Calculated properties

crystal & system & method & remark & result \\
\hline
surface step CH2C* + O* → CHC* + OH* on the (111) face of rhodium & - & rev-vdW-DF2 & - & C-H separation at the saddle point for the dissociating bond 1.42 angstrom; forming H-O bond distance at the TS 1.21 angstrom; absolute value of the transition-state imaginary frequency, frozen slab 1452 cm^-1; q_Bader(ads) at the TS -0.91 e; ZPE correction to the forward barrier -0.17 eV \\
hydrolysis of the Ge–Si bond in the SiGe cluster model GeH2(OH)-SiH3 by H2O in aqueous solution & direct mechanism in pure water, no adduct, 3 extra explicit H2O & r2SCAN-D4/SMD//B3LYP-D4 & this method missed its lab check; the change with temperature is unreliable; ωB97M-V's barriers for Ge and SiGe are far above those from measured etch rates & log10 of the per-bond transition state theory rate in s⁻¹ at 80 °C in pure H2O -12.0; log10 of the per-bond transition state theory rate in s⁻¹ at 160 °C in pure H2O -8.8 \\
the reaction MoCl5* + SiH3* → MoCl4* + SiH3Cl* on Si-terminated tetragonal MoSi2(112) & - & harmonic transition-state theory on rev-vdW-DF2 & this method missed its lab check on barriers; only an estimate, as no saddle converged; further bonds break past the saddle & log10 k_fwd (s⁻¹ per site, unit coverages) at 200 °C -5.3; log10 k_fwd (s⁻¹ per site, unit coverages) at 300 °C -2.2; log10 k_fwd (s⁻¹ per site, unit coverages) at 400 °C 0.1; common logarithm of the rate constant of the back reaction in s⁻¹ per site, at 300 °C and unit coverages 2.5 \\
gas-phase reaction Al2(CH3)6 → 2 Al(CH3)3 & - & RPBE//PBE0-D3(BJ) & not checked against measurements & Δ_dissH(298 K) 35.1 kJ mol⁻¹ \\
Cl atom transfer from adsorbed AlClF to the Al-terminated Al3Ta(110) surface, leaving AlF* & - & optB88-vdW//rev-vdW-DF2 & this method puts whole depositions too far uphill & energy of reaction with all species adsorbed separately 0.62 eV \\
intermediate in the aqueous oxidation of the Si-H bond of SiH(SiH3)2-H (a cluster model of silicon) by H2O2 with F⁻ & 3 further explicit waters, etchant at 1 mol/L, its parts already together, multistep oxidation; at this point: adduct & ωB97M-V/SMD//B3LYP-D4 & - & Si-H Wiberg bond order (bond to the leaving group) 0.91; IAO atomic charge at the Si centre 0.49 e; IAO-derived partial atomic charge on the H being displaced -0.16 e; new-bond Si–F Wiberg index 0.26 \\
gas-phase reaction TiCp2Cl2 + H2 → TiCpHCl2 + CpH & - & transition-state theory on r2SCAN-D4//PBE0-D3(BJ) & not checked against measurements & log10 of the pseudo-first-order rate coefficient (s⁻¹) at 200 °C under 100 Pa of the co-reactant -14.0; log10 of the pseudo-first-order rate coefficient (s⁻¹) at 300 °C under 100 Pa of the co-reactant -10.8; log10 of the pseudo-first-order rate coefficient (s⁻¹) at 400 °C under 100 Pa of the co-reactant -8.6 \\
substitutional defect Nb_Se in an unsupported 2H-WSe2 sheet one monolayer thick & - & rev-vdW-DF2 & such values missed their lab check & (0/+1) charge transition level above the VBM 0.66 eV; (0/+1) charge transition level below the CBM 0.94 eV; charge-state transition energy E(+1/0) on the absolute vacuum scale -4.65 eV; (-1/0) charge transition level above the VBM 1.64 eV; (-1/0) charge transition level below the CBM -0.04 eV; charge-state transition energy E(0/-1) on the absolute vacuum scale -3.67 eV \\
bcc molybdenum & Ti_Mo & GGA-PBEsol & this method missed its lab check & elastic dipole P, with Pij = P δij (positive for expansion of the host) -0.6 eV \\
GaAs (F-43m) with Mg on 1.56% of the Ga sites (3.4×10²⁰ cm⁻³) & periodic array of neutral dopants, at the undoped r2SCAN lattice, no spin-orbit coupling & LAK on r2SCAN geometries & the same calculation in HSE06 missed its lab check & calculated shift in bandgap energy from the undoped to the doped crystal (host-like band edges) -0.004 eV \\
amorphous In-Ga-Zn oxide (In:Ga:Zn = 1:2:1) & Ga atom (bonded to 6 O; to 5 O without the defect; 3.37 Å from the defect) at interstitial H (charge -1; as H on metal; nearest metals Zn at 1.7 Å, Ga at 1.9 Å, Ga at 2.5 Å, Ga at 2.8 Å and Zn at 3.1 Å) & LAK on r2SCAN geometries & such values missed their lab check; a learned potential made the glass; usually not the lowest form at this charge; includes a lasting rearrangement of the glass & ⁷¹Ga quadrupolar coupling constant C_Q -7.8 MHz \\
wurtzite Al0.75Sc0.25N with Zn on 4.17% of the cation sites and Si on 4.17% of the cation sites & stress-free, one quasi-random Al32Sc12Si2Zn2N48 cell, single domain & GGA-PBEsol & the same calculation in r2SCAN+rVV10 missed its lab check & piezo coefficient d33 17.5 pm/V; piezo coefficient d31 -6.5 pm/V; piezo coefficient d15 -3.1 pm/V; d33,f (clamped film, along c) 10.18 pm/V \\